Calculated properties

Within r2SCAN on HSE06 geometries, Ru replacing Sn in rutile SnO2 (No. 136) (charge 0, spin 1, about D2h symmetry, nucleus: Sn with 6 O at 2.05 to 2.10 Å, 3.7 Å from the atom with the most spin, mean of 4 alike) (remark: the isotropic part lacks core polarization) is found to have an isotropic ¹¹⁹Sn hyperfine coupling a of -27.1 MHz and an axial ¹¹⁹Sn hyperfine coupling b (A∥ = a + 2b) of -2.14 MHz.